{"formula": "L1₂ Al3Sc Σ11 (113)[1-10] symmetric tilt grain boundary with Ta replacing Al", "case": "solute coverage 0.9 atoms/nm²", "xc": "PBEsol", "remark": "not checked against measurements", "segregation energy from the same sort of site in bulk Al3Sc (negative if bound) at the most stable site [eV]": -0.30}